DFT results

With MACE-MPA-0 (machine-learned potential), we obtain for Mg2Hf2Ti in I4/mmm a G_Hill of 33.04 GPa, an isotropic Young's modulus in the Voigt–Reuss–Hill (VRH) scheme of 85.03 GPa, an elastic constant C11 of 138.3 GPa, an elastic constant C12 of 17.71 GPa, an elastic constant C13 of 52.54 GPa and an elastic constant C33 of 80.55 GPa.
Calculations on rhombohedral V5TaC3 in R3 with PET-MAD-S 1.6 (machine-learned potential) yield a G_Hill of 115.7 GPa, an isotropic Young's modulus in the Voigt–Reuss–Hill (VRH) scheme of 294.4 GPa, an elastic constant C11 of 442.3 GPa, an elastic constant C12 of 95.96 GPa, an elastic constant C13 of 103.6 GPa and an elastic constant C33 of 443.6 GPa.